PBEsol predicts that F at the coincidence interface of Cu(111) with Al-terminated α-Al2O3(0001) (one solute atom per 0.72 nm², matched at 13:4 surface cells, rotated by 13.9°, Al2O3 strained by -4.2% and -4.2%) (remark: the same calculation in r2SCAN missed its lab check; an idealized interface, with no sites tried inside the Al2O3; the cell's two interfaces act on each other across the thin layer; the fracture surfaces are metastable) has a Rice-Wang change in the work of separation per solute atom (negative if embrittling) (solute on the Cu fracture surface) of -1.04 eV.
r²SCAN gives Zr at the coincidence interface of Ru(0001) with β-Si3N4(0001) (one solute atom per 1.58 nm², matched at 25:3 surface cells, rotated by 30°, Si3N4 strained by 2.6% and 2.6%) (remark: this method missed its lab check; an idealized interface, with no sites tried inside the Si3N4; the fracture surfaces are metastable; includes a transfer of charge that parted faces wouldn't have) a Rice-Wang change in the work of separation per solute atom (negative if embrittling) (solute on the Si3N4 fracture surface) of 0.34 eV and a change in the work of separation per area (solute on the Si3N4 fracture surface) of 0.03 J/m².
PBEsol predicts that Re at the coincidence-site interface formed by Mo(110) and wurtzite-type AlN(000-1) with N termination (Γ = 1/0.84 atoms/nm², 6:5 interface supercell, twisted by 19.5°, AlN lattice strained 1.4% and -0.6%) (remark: the same calculation in r2SCAN missed its lab check; an idealized interface, with no sites tried inside the AlN) has a Rice-Wang change in the work of separation per solute atom (negative if embrittling) (solute on the Mo fracture surface) of 0.07 eV.
PBEsol gives Ge solute at the Σ13 (510)/[001] symmetrical tilt grain boundary of bcc Mo (0.76 nm² per solute atom) (remark: only its sign in r2SCAN was checked against measurements) a Rice-Wang change in the work of separation per solute atom (negative if embrittling) (solute left where the cleavage finds it) of -1.19 eV.
RPBE predicts that Au solute atom at the Σ3 (112) symmetric tilt grain boundary about [1-10] in fcc Cu (0.63 nm² per solute atom) (remark: only its sign in r2SCAN was checked against measurements) has a Rice-Wang change in the work of separation per solute atom (negative if embrittling) (solute left where the cleavage finds it) of -0.27 eV.
PBEsol gives Sn substituting for Cu at the Σ5 (310)[001] symmetric tilt grain boundary in θ-CuAl2 (one solute atom per 0.91 nm²) (remark: not checked against measurements) a Rice-Wang change in the work of separation per solute atom (negative if embrittling) (solute at its most stable site on either fracture surface) of -2.13 eV.
RPBE predicts that Ni solute atom at the Σ3 (111) symmetric tilt grain boundary about [1-10] in fcc Al (0.83 nm² per solute atom) (remark: only its sign in r2SCAN was checked against measurements; may depend on the cell's size) has a Rice-Wang change in the work of separation per solute atom (negative if embrittling) (solute at its most stable site on either fracture surface) of 0.02 eV.
r²SCAN gives Cr substituting for Rh at the Σ3 (111)[1-10] symmetric tilt grain boundary in CsCl-type RhAl (one solute atom per 0.61 nm²) (remark: not checked against measurements; the fracture surfaces are metastable) a Rice-Wang change in the work of separation per solute atom (negative if embrittling) (solute at its most stable site on either fracture surface) of -1.03 eV, a change in the work of separation per area (solute at its most stable site on either fracture surface) of -0.27 J/m² and a free-surface segregation energy from a substitutional site in bulk RhAl (negative if bound) (solute at its most stable site on either fracture surface) of -1.48 eV.
RPBE gives Ni at the Ir(111)/3C-SiC(111) coincidence interface with Si-terminated SiC (Γ = 1/0.77 atoms/nm², 4:3 interface supercell, twisted by 30°, SiC lattice strained 1.9% and 1.9%) (remark: the same calculation in r2SCAN missed its lab check; an idealized interface, with no sites tried inside the SiC; the conductor would break within itself first; includes a transfer of charge that parted faces wouldn't have) a Rice-Wang change in the work of separation per solute atom (negative if embrittling) (solute on the SiC fracture surface) of 0.22 eV.
RPBE+D4 predicts that Ti dopant at the coincidence-site-lattice interface between Ru(0001) and two stacked graphene sheets (a single solute atom per 0.82 nm², 13:16 in-plane cell ratio, misoriented by 13.9°, graphene strained -1%/-1%) (remark: the same calculation in r2SCAN missed its lab check; an idealized interface, with no sites tried inside the graphene; its dispersion energy is unsure; its electronic state is unsure) has a Rice-Wang change in the work of separation per solute atom (negative if embrittling) (solute on the graphene fracture surface) of 5.22 eV.
RPBE predicts that interstitial O in the coincidence interface of NiSi2(111), terminated by Si, with TiN(111), terminated by N (Γ = 1/0.88 atoms/nm², 7:12 interface supercell, twisted by 10.9°, TiN lattice strained -2.8% and -2.8%) (remark: the same calculation in r2SCAN missed its lab check; an idealized interface, with no sites tried inside the TiN; the fracture surfaces are metastable; the conductor would break within itself first) has a Rice-Wang change in the work of separation per solute atom (negative if embrittling) (solute on the NiSi2 fracture surface) of -1.13 eV.
r2SCAN+rVV10 gives substitutional Al_Si at the coincidence-site interface of C54-structure TiSi2(001) with a graphene bilayer (one solute atom per 0.59 nm² of interface, 1:4 surface-cell coincidence, in-plane rotation of 0.1°, in-plane strains of -2.8% and -3.4% in the graphene, a the shortest and c the longest lattice vector) (remark: the same calculation in r2SCAN missed its lab check; an idealized interface, with no sites tried inside the graphene; the fracture surfaces are metastable) a Rice-Wang change in the work of separation per solute atom (negative if embrittling) (solute on the TiSi2 fracture surface) of 0.07 eV and a change in the work of separation per area (solute on the TiSi2 fracture surface) of 0.02 J/m².
RPBE predicts that Cu substituting for Co at the coincidence interface of Si-terminated CoSi2(111) with N-terminated wurtzite AlN(000-1) (Γ = 1/1.10 atoms/nm², 9:13 interface supercell, twisted by 13.9°, AlN lattice strained 0.7% and 0.7%) (remark: the same calculation in r2SCAN missed its lab check; an idealized interface, with no sites tried inside the AlN; the conductor would break within itself first) has a Rice-Wang change in the work of separation per solute atom (negative if embrittling) (solute on the CoSi2 fracture surface) of 0.18 eV.
r²SCAN predicts that Cl substituting for Co at the coincidence interface of B20 CoSi(001) with TiN(001) (Γ = 1/0.77 atoms/nm², 4:9 interface supercell, twisted by 0°, TiN lattice strained -2.4% and -2.4%) (remark: this method missed its lab check; an idealized interface, with no sites tried inside the TiN; r2SCAN probably overstates its magnetism; the host has moments that may be an artifact; the interface was relaxed in a higher electronic state) has a Rice-Wang change in the work of separation per solute atom (negative if embrittling) (solute on the CoSi fracture surface) of -3.63 eV and a change in the work of separation per area (solute on the CoSi fracture surface) of -0.76 J/m².
r²SCAN predicts that Ru on the W site at the (114)[1-10] symmetric tilt grain boundary in C11b WSi2 (0.82 nm² per solute atom) (remark: not checked against measurements) has a Rice-Wang change in the work of separation per solute atom (negative if embrittling) (solute at its most stable site on either fracture surface) of -0.19 eV, a change in the work of separation per area (solute at its most stable site on either fracture surface) of -0.04 J/m² and a free-surface segregation energy from a substitutional site in bulk WSi2 (negative if bound) (solute at its most stable site on either fracture surface) of -1.55 eV.
rev-vdW-DF2 predicts that Ru at the coincidence interface of Cu(111) with two sheets of 2H-MoS2 (Γ = 1/1.04 atoms/nm², 19:12 interface supercell, twisted by 6.6°, MoS2 lattice strained -0.2% and -0.2%) (remark: the same calculation in r2SCAN missed its lab check; an idealized interface, with no sites tried inside the MoS2) has a Rice-Wang change in the work of separation per solute atom (negative if embrittling) (solute on the Cu fracture surface) of 0.42 eV.
PBEsol gives C1 (CaF2-type) NiSi2 with W substituted on Si sites at the Σ11 (113)[1-10] symmetric tilt grain boundary (0.72 nm² per solute atom) (remark: not checked against measurements; the cut leaves faces that lie above the crystal's plain ones) a Rice-Wang change in the work of separation per solute atom (negative if embrittling) (solute at its most stable site on either fracture surface) of 1.18 eV.
r²SCAN gives the Si→C substitution at the coincident-site-lattice interface of C54 TiSi2(001) and TaN(0001) (WC type, Ta-terminated) (one solute per 1.38 nm² of interface, 7:19 surface-cell match, rotation angle 4.2°, TaN under -1.2% and -1.8% in-plane strain, a shortest, c longest) (remark: this method missed its lab check; an idealized interface, with no sites tried inside the TaN; the host has moments that may be an artifact; a lower, rearranged form on a fracture surface isn't counted; may depend strongly on the coverage; the conductor would break within itself first) a Rice-Wang change in the work of separation per solute atom (negative if embrittling) (solute on the TaN fracture surface) of -0.68 eV and a change in the work of separation per area (solute on the TaN fracture surface) of -0.08 J/m².
r²SCAN gives Re at the coincidence boundary between Mo (110) and Ti (0001) (1 solute per 1.05 nm², 15:14 surface unit cell match, twist angle 0.4°, Ti strain 1.4% and -0.6%) (remark: this method missed its lab check; an idealized interface, with no sites tried inside the Ti; the partner has distorted; a lower, rearranged form isn't counted; may depend strongly on the coverage; the host has moments that may be an artifact) a Rice-Wang change in the work of separation per solute atom (negative if embrittling) (solute on the Ti fracture surface) of 2.29 eV and a change in the work of separation per area (solute on the Ti fracture surface) of 0.35 J/m².
r²SCAN predicts that Al on the Si site at the (114)[1-10] symmetric tilt grain boundary in C11b MoSi2 (0.81 nm² per solute atom) (remark: not checked against measurements; the host has moments that may be an artifact; the fracture surfaces are metastable) has a Rice-Wang change in the work of separation per solute atom (negative if embrittling) (solute at its most stable site on either fracture surface) of -0.02 eV, a change in the work of separation per area (solute at its most stable site on either fracture surface) of 0.00 J/m² and a free-surface segregation energy from a substitutional site in bulk MoSi2 (negative if bound) (solute at its most stable site on either fracture surface) of -0.06 eV.
r²SCAN predicts that Si-site Ni at the coherently matched interface of TiSi2(001) (C54 structure) with SiO2(0001) (α-quartz, O termination) (one solute per 0.59 nm² of interface, 1:1 surface-cell match, rotation angle 0.1°, SiO2 under -2.9% and -3.4% in-plane strain, a shortest, c longest) (remark: this method missed its lab check; an idealized interface, with no sites tried inside the SiO2; the host has moments that may be an artifact; the conductor would break within itself first; the fracture surfaces are metastable; the bare oxygen-rich face may have a lower form) has a Rice-Wang change in the work of separation per solute atom (negative if embrittling) (solute on the TiSi2 fracture surface) of -0.19 eV and a change in the work of separation per area (solute on the TiSi2 fracture surface) of -0.05 J/m².
RPBE gives Os at the Cu/β-Si3N4 coincidence phase boundary, (111) plane of Cu against (0001) plane of β-Si3N4 (Γ = 1/0.50 atoms/nm², 9:1 interface supercell, twisted by 0°, Si3N4 lattice strained -0.3% and -0.3%) (remark: the same calculation in r2SCAN missed its lab check; an idealized interface, with no sites tried inside the Si3N4; the conductor would break within itself first; the fracture surfaces are metastable; includes a transfer of charge that parted faces wouldn't have) a Rice-Wang change in the work of separation per solute atom (negative if embrittling) (solute on the Si3N4 fracture surface) of 1.71 eV.
RPBE predicts that O substituting for N at the Σ13 (510)[001] symmetric tilt grain boundary in rock-salt TiN (one solute atom per 0.91 nm²) (remark: not checked against measurements) has a Rice-Wang change in the work of separation per solute atom (negative if embrittling) (solute at its most stable site on either fracture surface) of -0.32 eV.
PBEsol gives Mo at the coincidence boundary between W (001) and TiN (001) (Γ = 1/0.80 atoms/nm², 8:9 interface supercell, twisted by 45°, TiN lattice strained -0.2% and -0.2%) (remark: the same calculation in r2SCAN missed its lab check; an idealized interface, with no sites tried inside the TiN) a Rice-Wang change in the work of separation per solute atom (negative if embrittling) (solute on the W fracture surface) of -0.30 eV.
RPBE gives Cu at the fcc Ir Σ9 (114)[1-10] symmetric tilt GB (1.25 nm² per solute atom) (remark: only its sign in r2SCAN was checked against measurements; the parted cell's thin grains changed as it relaxed) a Rice-Wang change in the work of separation per solute atom (negative if embrittling) (solute at its most stable site on either fracture surface) of -0.47 eV.
PBEsol gives Mg at the Ir(111)/TiN(111) coincidence interface with Ti-terminated TiN (Γ = 1/1.02 atoms/nm², 16:13 interface supercell, twisted by 13.9°, TiN lattice strained 0.8% and 0.8%) (remark: the same calculation in r2SCAN missed its lab check; an idealized interface, with no sites tried inside the TiN; the conductor would break within itself first) a Rice-Wang change in the work of separation per solute atom (negative if embrittling) (solute on the TiN fracture surface) of 0.36 eV.
RPBE predicts that Si at the Σ3 (111)[1-10] symmetric tilt grain boundary of bcc Ta (0.76 nm² per solute atom) (remark: only its sign in r2SCAN was checked against measurements) has a Rice-Wang change in the work of separation per solute atom (negative if embrittling) (solute left where the cleavage finds it) of 0.26 eV.
PBEsol predicts that interstitial H at the coincidence interface of Si-terminated NiSi2(111) with O-terminated α-quartz SiO2(0001) (Γ = 1/0.88 atoms/nm², 7:4 interface supercell, twisted by 19.1°, SiO2 lattice strained 2.4% and 2.4%) (remark: the same calculation in r2SCAN missed its lab check; an idealized interface, with no sites tried inside the SiO2; the partner has distorted; the conductor would break within itself first; the bare oxygen-rich face may have a lower form) has a Rice-Wang change in the work of separation per solute atom (negative if embrittling) (solute on the NiSi2 fracture surface) of -0.24 eV.
r²SCAN gives B in fcc Au at the Σ = 11 symmetric tilt boundary, GB plane (113), rotation axis [1-10] (0.71 nm² per solute atom) (remark: only its sign was checked against measurements) a Rice-Wang change in the work of separation per solute atom (negative if embrittling) (solute at its most stable site on either fracture surface) of -0.54 eV and a change in the work of separation per area (solute at its most stable site on either fracture surface) of -0.12 J/m².
RPBE predicts that Zr at the Rh(111)/3C-SiC(111) coincidence interface with Si-terminated SiC (Γ = 1/0.75 atoms/nm², 4:3 interface supercell, twisted by 30°, SiC lattice strained 0.7% and 0.7%) (remark: the same calculation in r2SCAN missed its lab check; an idealized interface, with no sites tried inside the SiC; the conductor would break within itself first) has a Rice-Wang change in the work of separation per solute atom (negative if embrittling) (solute on the Rh fracture surface) of -0.11 eV.
PBEsol predicts that an interstitial C at the Σ11 symmetric tilt grain boundary (113)[1-10] in CoSi2 with the fluorite (CaF2) structure (0.94 nm² per solute atom) (remark: not checked against measurements; it's nearly two separate defects in one place; on the faces it's nearly two separate defects; the fracture surfaces are metastable) has a Rice-Wang change in the work of separation per solute atom (negative if embrittling) (solute at its most stable site on either fracture surface) of -1.41 eV.
PBEsol gives P substituting for Si at the tetragonal WSi2(110)/N-terminated TiN(111) coincidence interface (Γ = 1/0.71 atoms/nm², 4:9 interface supercell, twisted by 0.2°, TiN lattice strained 1.2% and 0.4%) (remark: the same calculation in r2SCAN missed its lab check; an idealized interface, with no sites tried inside the TiN; the fracture surfaces are metastable) a Rice-Wang change in the work of separation per solute atom (negative if embrittling) (solute on the WSi2 fracture surface) of -0.93 eV.